Computed values

We ran HSE06 on r2SCAN geometries on an O atom (bonded to 2 In and 2 Zn; 2.85 Å from the defect) at an O vacancy holding one H (charge +1; as H on metal; the missing O was bonded to 5 Zn; nearest metals Zn at 1.9 Å, Zn at 2.0 Å, Zn at 2.1 Å, Zn at 2.4 Å and Zn at 2.5 Å) in a-InZnO (In:Zn = 1:2) (remark: such values missed their lab check; a learned potential made the glass) and found that its quadrupole coupling C_Q of ¹⁷O is -1.75 MHz. We ran LAK on r2SCAN geometries on an O atom (bonded to 1 In and 2 Ga; 2.92 Å from the defect) at an O vacancy with one H 4.1 Å away (charge +1; as H on metal; the missing O was bonded to 3 Ga; the metals nearest to the vacant site are Ga at 2.2 Å, Ga at 2.6 Å, Ga at 2.9 Å, Ga at 3.1 Å and Ga at 3.1 Å) in a-InGaO (In:Ga = 1:5) (remark: such values missed their lab check; a learned potential made the glass) and found that its quadrupole coupling C_Q of ¹⁷O is 5.28 MHz. We ran HSE06 on r2SCAN geometries on an O atom (bonded to 4 Zn at 1.93 to 2.04 Å) in a-GaZnO (Ga:Zn = 1:5) (quenched sample no. 5, free of defects) (remark: such values missed their lab check; a learned potential made the glass) and found that its quadrupole coupling C_Q of ¹⁷O is 1.76 MHz. We ran r2SCAN meta-GGA on an O atom (bonded to 3 In and 1 Zn; 2.94 Å from the defect) at an O vacancy holding one H (charge +1; as H on metal; the missing O was bonded to 3 In and 1 Zn; nearest metals In at 2.1 Å, In at 2.2 Å, In at 2.5 Å, Zn at 2.7 Å and In at 3.6 Å) in amorphous In-Zn oxide (In:Zn = 2:1) (remark: such values missed their lab check; a learned potential made the glass; includes a lasting rearrangement of the glass) and found that its quadrupole coupling C_Q of ¹⁷O is 1.66 MHz and its field-gradient asymmetry η is 0.09. When an O atom (bonded to 1 Ga and 3 Zn at 1.87 to 2.11 Å) in a-GaZnO (Ga:Zn = 1:1) (quenched sample no. 7, free of defects) is calculated with HSE06 on r2SCAN geometries (remark: such values missed their lab check; a learned potential made the glass), the quadrupole coupling C_Q of ¹⁷O is 2.44 MHz. We ran LAK on r2SCAN geometries on an O atom (bonded to 4 In; to 3 In without the defect; 3.95 Å from the defect) at interstitial H (charge -1; as a hydroxyl; nearest metals In at 2.4 Å, In at 2.7 Å, In at 2.7 Å, In at 3.0 Å and Ga at 3.2 Å) in amorphous In-Ga-Zn oxide (In:Ga:Zn = 3:1:1) (remark: such values missed their lab check; a learned potential made the glass; the structure isn't a minimum in HSE06; it may ionize in a larger cell; metals trap two of the electrons, and in HSE06 such forms are almost never as stable as charge +1; the sign means little, as η is near 1) and found that its quadrupole coupling C_Q of ¹⁷O is 2.79 MHz. We ran LAK on r2SCAN geometries on an O atom (bonded to 3 In and 1 Ga; 3.07 Å from the defect) at interstitial H (charge +1; as a hydroxyl; nearest metals Zn at 2.4 Å, Ga at 2.5 Å, Zn at 2.5 Å, In at 2.9 Å and In at 3.1 Å) in amorphous mixed oxide of indium, gallium and zinc in the atomic proportions 3:2:1 (remark: such values missed their lab check; a learned potential made the glass) and found that its quadrupole coupling C_Q of ¹⁷O is -2.51 MHz. We ran LAK on r2SCAN geometries on an O atom (bonded to 2 In and 1 Ga; 3.63 Å from the defect) at an O vacancy holding two H (charge 0; as two H on metals; the missing O was bonded to 1 In and 2 Ga; nearest metals Ga at 1.9 Å, Ga at 2.0 Å, In at 2.5 Å, In at 3.1 Å and In at 3.3 Å) in a-InGaO (In:Ga = 2:1) (remark: such values missed their lab check; a learned potential made the glass) and found that its quadrupole coupling C_Q of ¹⁷O is 5.38 MHz. We ran LAK on r2SCAN geometries on an O atom (bonded to 1 In, 1 Ga and 2 Zn; 3.64 Å from the defect) at an O vacancy holding two H (charge +2; as one H on metal and a hydroxyl; the missing O was bonded to 2 Ga and 2 Zn; nearest metals Zn at 1.5 Å, Ga at 1.9 Å, Zn at 2.2 Å, Ga at 2.3 Å and Ga at 3.3 Å) in amorphous mixed oxide of indium, gallium and zinc in the atomic proportions 1:3:2 (remark: such values missed their lab check; a learned potential made the glass) and found that its quadrupole coupling C_Q of ¹⁷O is 3.39 MHz. We ran HSE06 on r2SCAN geometries on an O atom (bonded to 2 In and 1 Ga; 3.66 Å from the defect) at an O vacancy with one H 3.6 Å away (charge -1; as H on metal; the missing O was bonded to 1 In and 2 Ga; the metals nearest to the vacant site are In at 1.5 Å, Ga at 1.7 Å, In at 2.5 Å, Ga at 3.0 Å and Ga at 3.3 Å) in a-InGaO (In:Ga = 1:2) (remark: such values missed their lab check; a learned potential made the glass; metals trap two of the electrons, and in HSE06 such forms are almost never as stable as charge +1) and found that its quadrupole coupling C_Q of ¹⁷O is 5.21 MHz. We ran r2SCAN meta-GGA on an O atom (bonded to 2 Ga; 2.51 Å from the defect) at interstitial H (charge -1; as H on metal; nearest metals Ga at 1.6 Å, Ga at 2.5 Å, Ga at 2.9 Å, Ga at 3.0 Å and Ga at 3.2 Å) in a-GaZnO (Ga:Zn = 2:1) (remark: such values missed their lab check; a learned potential made the glass; usually not the lowest form at this charge) and found that its quadrupole coupling C_Q of ¹⁷O is -5.33 MHz and its field-gradient asymmetry η is 0.53. When an O atom (bonded to 3 Ga; 3.94 Å from the defect) at interstitial H (charge -1; as a hydroxyl; nearest metals Ga at 2.4 Å, Ga at 2.6 Å, Ga at 3.0 Å, Ga at 3.4 Å and Ga at 3.4 Å) in Ga2O3 (amorphous) is calculated with HSE06 on r2SCAN geometries (remark: such values missed their lab check; a learned potential made the glass; metals trap two of the electrons; includes a lasting rearrangement of the glass), the quadrupole coupling C_Q of ¹⁷O is 6.89 MHz. We ran HSE06 on r2SCAN geometries on an O atom (of a hydroxyl; neighbours Ga at 1.94 Å (which has 4 O), Zn at 2.04 Å (4 O), Zn at 2.18 Å (2 O); H at 1.005 Å; 1.01 Å from the defect) at interstitial H (charge -1; as a hydroxyl; nearest metals Ga at 2.5 Å, Zn at 2.6 Å, Zn at 2.7 Å, Zn at 2.8 Å and Ga at 2.8 Å) in a-GaZnO (Ga:Zn = 1:2) (remark: such values missed their lab check; a learned potential made the glass; metals trap two of the electrons, and in HSE06 such forms are almost never as stable as charge +1) and found that its quadrupole coupling C_Q of ¹⁷O is -4.09 MHz and its field-gradient asymmetry η is 0.38. When an O atom (bonded to 2 Ga and 1 Zn; 3.70 Å from the defect) at an O vacancy with one H 2.7 Å away (charge -1; as H on metal; the missing O was bonded to 1 In and 2 Zn; the metals nearest to the vacant site are Zn at 1.2 Å, Zn at 1.8 Å, In at 2.3 Å, Ga at 2.9 Å and Ga at 2.9 Å) in amorphous InGaZnO4 is calculated with LAK on r2SCAN geometries (remark: such values missed their lab check; a learned potential made the glass; metals trap two of the electrons, and in HSE06 such forms are almost never as stable as charge +1), the quadrupole coupling C_Q of ¹⁷O is 5.84 MHz. We ran LAK on r2SCAN geometries on an O atom (bonded to 2 In and 1 Ga; 3.40 Å from the defect) at interstitial H (charge -1; as H on metal; nearest metals Ga at 1.5 Å, In at 2.3 Å, Ga at 3.2 Å, In at 3.3 Å and Ga at 3.3 Å) in a-InGaO (In:Ga = 1:1) (remark: such values missed their lab check; a learned potential made the glass; usually not the lowest form at this charge) and found that its quadrupole coupling C_Q of ¹⁷O is 4.41 MHz. When an O atom (bonded to 3 Ga; 3.10 Å from the defect) at interstitial H (charge +1; as a hydroxyl; nearest metals Ga at 2.5 Å, Ga at 2.6 Å, Ga at 3.1 Å, Ga at 3.4 Å and Ga at 3.5 Å) in amorphous Ga-Zn oxide (Ga:Zn = 5:1) is calculated with r2SCAN meta-GGA (remark: such values missed their lab check; a learned potential made the glass), the quadrupole coupling C_Q of ¹⁷O is 6.51 MHz and the field-gradient asymmetry η is 0.38.